Simulation summary

## TaMo2N3 (tantalum molybdenum nitride) (C2/m), under 7.5 GPa pressure
PBE results
mean atomic volume: 10.2 Å³ per atom

## ordered Ta0.5Nb0.5N (Pmm2)
PBEsol results
formation energy from the elements: -1.37 eV/atom

## AgCu2Pb intermetallic (F-43m)
PBE results
crystal density: 10.37 g/cm^3
mean distance to the closest neighbouring atom: 2.843 Å
unit-cell edge length a: 6.566 Å
average nearest-neighbor distance at the 8-coordinate Pb site: 2.843 Å

## W3S4Se2, 2D form
HSE06@PBE results
calculated band gap: 2.43 eV

## LiHgP (lithium mercury phosphide) (F-43m)
PBE results
remark: doubtful
arithmetic mean of the Voigt and Reuss shear moduli: 30.47 GPa
aggregate Young's modulus Y (VRH): 76.56 GPa
single-crystal elastic constant C11: 85.08 GPa
single-crystal elastic constant C12: 35.97 GPa
single-crystal elastic constant C44: 35.20 GPa
Poisson's ratio (Voigt–Reuss–Hill average): 0.256

## D019 Ti3Ga (P63/mmc), -0.75% biaxial strain in the (0001) plane
PET-OMat-S (machine-learned potential) results
wavenumber of the lowest-lying optical phonon at the Brillouin zone centre (negative if imaginary): 144.4 cm⁻¹

## ScTeCl, 2D form, uniaxial Δa/a0 = -1%, with a the shortest lattice vector
r2SCAN+rVV10 results
conduction band minimum below the vacuum level: 4.94 eV

## HfCoPt2Si4 (Pm), on the lattice of HfCoNi2Si4
PBEsol results
mean distance to the closest neighbouring atom: 2.326 Å
average distance from the Pt site to its first coordination shell: 2.612 Å

## La2LuAl3O9 (Cmmm)
AM05 results
calculated band gap: 3.22 eV

## Pb2ZrTiO6 (Fm-3m)
PBE results
remark: doubtful
electron effective mass m*: 0.77 m_e

## ordered Sr0.5Ca0.5RuO3 (I-42m), (001) plane strained biaxially by +2.4%, remaining dimensions unchanged
PBE results
mean distance to the closest neighbouring atom: 2.120 Å
shortest Sr nearest-neighbour distance: 2.600 Å
longest Sr–neighbour distance in the first coordination sphere: 2.810 Å

## Si2CGe (P3m1)
GFN1-xTB (tight binding) results
mean atomic volume: 16.6 Å³ per atom

## ordered Mg0.5Cd0.5S (R-3m), -1.6% uniaxial deformation along [11-20]
PBE results
hole effective mass (harmonic mean over directions): 0.765 m_e
E(ε) − E(0): 1.793 meV/atom
uniaxial stress (tension positive): -1.749 GPa

## ScCu2InO4 (scandium copper indium oxide) (P-3m1), (0001) plane strained biaxially by +3%, remaining dimensions unchanged
HSE06 results
calculated Eg (direct): 2.787 eV

## ordered Hg0.5Zn0.5Se (R3m), (0001) plane strained biaxially by +2%, remaining dimensions unchanged
PBEsol results
wavenumber of the lowest-lying optical phonon at the Brillouin zone centre (negative if imaginary): 34.16 cm⁻¹

## Pb2SnCd2Se5 (lead tin cadmium selenide) (R3m), with the lattice vectors of Pb2SnCd2S5
PBEsol results
calculated band gap: 0.00 eV